## single Li atom on suspended 1H-MoS2 monolayer with a nearest opposite-face pair of S vacancies at 2% biaxial tension, as adsorbed
r²SCAN+rVV10 results
Bader effective charge of Li, positive for electron loss: 0.92 e
μ_Li (Hirshfeld): 0.01 Bohr magnetons
total magnetic moment: 1 Bohr magnetons
d_min(Li–S): 2.54 angstrom
d_min(Li–Mo): 2.98 angstrom

## ordered Hf0.5Zr0.5O2 in P-1, #2, Er-on-Hf substitution, ordered alloy
r2SCAN meta-GGA results
N_unpaired (excluding 4f, q = +1): 0.0
N_unpaired (excluding 4f, q = 0): 1
N_unpaired (excluding 4f, q = -1): 0.0

## otherwise hydrogen-terminated Si(110) surface, band of the Si-H stretch of SiH bonded to Ge and two Si (one mode per cell) at the reacting site after the step Cl* + H* → HCl(g) (at two bonded surface atoms (Ge-Cl and Ge-H)), in-plane cell area of 1.3 nm²
r²SCAN+rVV10 results
remark: the product may have lower forms
average length of the stretching bonds: 1.497 angstrom
k_∥ (Cartesian, interatomic, along the bond): 15.6 eV/Å²

## CCHCHCHC adsorbed on Al/Co-terminated CoAl(110)
r²SCAN+rVV10//rev-vdW-DF2 results
remark: the same calculation in rev-vdW-DF2 missed its lab check; the energy of spin polarization is rev-vdW-DF2's; the slab's lower magnetic state isn't used
reaction energy of formation from gaseous CH4 and gaseous H2: 5.30 eV

## GaAs (F-43m) with Si on 3.12% of the Ga sites (6.9×10²⁰ cm⁻³), periodic array of neutral dopants, at the undoped r2SCAN lattice, no spin-orbit coupling
LAK on r²SCAN geometries results
remark: not checked against measurements
ΔE of the lowest split CBM level (doped minus undoped): -0.138 eV
fraction of conduction-band-edge spectral weight in the lowest of the split levels: 79 %
energy of the second-lowest split conduction-band-edge level in the doped crystal relative to the undoped edge: 0.139 eV
spectral weight carried by the second-lowest level arising from the conduction-band-edge splitting: 19 %

## clean Ru(0001), NH3 adsorbed on a full inhibitor layer of acetylacetone (enol) (bound by Hacac → C5H7O2* + ½ H2; 2.5 per nm²), A = 1.57 nm² per cell
transition-state theory on optB88-vdW//r²SCAN+rVV10 results
remark: r2SCAN+rVV10 missed its lab check on layers' densities and losses
Arrhenius E_a for molecular desorption at 250 °C: 0.50 eV
base-10 logarithm of the rate constant for desorption of the intact molecule in s⁻¹ at 150 °C: 11.2
base-10 logarithm of the rate constant for desorption of the intact molecule in s⁻¹ at 250 °C: 12.4

## RhSi in P213, #198, freestanding 0.86-nm-diameter nanowire oriented along the [110] direction, 30-atom Rh15Si15 repeat unit
r2SCAN meta-GGA results
remark: this method missed its lab check on elements' work functions; magnetic here, unlike the bulk, perhaps spuriously
work function: 4.75 eV

## densified non-crystalline SiO2, one HCl molecule, lowest-energy site in one cell, centered 2.9 Å from the nearest atom of the pristine glass, shortest contact H–O 2.03 Å
rev-vdW-DF2 on r²SCAN+rVV10 geometries results
remark: not checked against measurements; the glass is a bond-switching model; for the intact gas, which may also react with the glass
E_sol (vs. free gas, < 0 if bound): -0.34 eV

## the (41-51) twin boundary in WC-type WC
LAK + Landauer transport results
remark: the same calculation in r2SCAN missed its lab check on pure metals' clean boundaries
specific resistance: 17.4 fΩ m²
R̄: 78.0 %
Landauer conductance per unit area: 0.04482 ×10¹⁵ S/m²

## gas-phase reaction TiCp2(OEt)2 → TiCp2(OEt) + OEt
r²SCAN-D4//PBE0-D3(BJ) results
remark: not checked against measurements
ΔH_diss(298 K) of the bond: 286.5 kJ/mol

## Si substituting for Al at the Σ5 (210)[001] symmetric tilt grain boundary in CsCl-type RuAl, one solute atom per 1.19 nm²
r2SCAN meta-GGA results
remark: not checked against measurements; the host has moments that may be an artifact
free-surface minus interface segregation energy per solute atom (Rice-Wang, negative = embrittling), with the most stable site on either fracture surface: 0.27 eV
W_sep(segregated) − W_sep(clean), solute at the lowest-energy site on either fracture surface: 0.04 J m⁻²
surface segregation energy from a substitutional site in bulk RuAl, solute at its most stable site on either fracture surface (negative if bound): -0.12 eV

## melt-quenched amorphous InGaZnO4 (quench rate 270 K/ps), H atom (neighbours Zn at 1.74 Å (which has 4 O), In at 2.06 Å (5 O); nearest O at 2.33 and 2.42 Å) with the most spin in its sphere at interstitial H (charge 0; as H on metal; nearest metals Zn at 1.7 Å, In at 2.1 Å, Ga at 2.7 Å, Zn at 2.8 Å and Ga at 3.0 Å)
HSE06 on r²SCAN geometries results
remark: a learned potential made the glass; the structure isn't a minimum in HSE06; this form is never the stable one in HSE06
l = 0 component of the spin population in the atom's PAW augmentation sphere: 0.221 electrons

## an isolated pair of neutral Y atoms, lowest electronic state found, classical scattering by the repulsive part of the potential, by centre-of-mass energy
scalar-relativistic MP2 results
remark: not checked against measurements
transport cross-section σ_tr at E = 100 eV: 5.04 Å²
transport cross-section σ_tr at E = 300 eV: 3.13 Å²
transport cross-section σ_tr at E = 1000 eV: 1.64 Å²

## amorphous organosilicate dielectric (SiCOH) with a CH2 bridge fraction of 0.25 (model composition Si32C16O48H32), one NO molecule, bottleneck site of one cell, centred 1.35 Å from the nearest atom of the original gas-free glass, encircled by 8 Si, 2 C and 6 O ring atoms, nearest contact oxygen to hydrogen at 2.33 Å
r²SCAN+rVV10 results
remark: not checked against measurements; the glass is a bond-switching model; the search can miss sites where the gas takes an electron or reacts; a lower site may be missing
diffusion activation energy E_D (maximum along the most favourable pathway through the glass, measured from the most stable site): 0.63 eV

## clean W(110), N atom (bonded to 4 W of the surface) of reacted NO (split into N (on W) and O (on W)), adsorbate coverage of 0.88 per nm²
PBEsol ΔSCF on r²SCAN+rVV10 geometries results
remark: its lab check passed, but had no case like this; other products may be lower
N 1s core-level binding energy (CLBE, Fermi-level reference, aligned to one measured peak): 396.95 eV

## beta-Si3N4, Sn-on-Si substitution, with 1 × 10²⁰ cm⁻³ of charge-neutral defects
r²SCAN + T-matrix and Boltzmann transport results
remark: this method missed its lab check; this method makes the pure crystal's conductivity far too high
average phonon-defect relaxation rate 1/τ at 2 THz, mass mismatch only: 1.8 ns⁻¹
average phonon-defect relaxation rate 1/τ at 3 THz, mass mismatch only: 17 ns⁻¹
average phonon-defect relaxation rate 1/τ at 4 THz, mass mismatch only: 68 ns⁻¹
average phonon-defect relaxation rate 1/τ at 6 THz, mass mismatch only: 190 ns⁻¹
average phonon-defect relaxation rate 1/τ at 8 THz, mass mismatch only: 90 ns⁻¹
average phonon-defect relaxation rate 1/τ at 12 THz, mass mismatch only: 66 ns⁻¹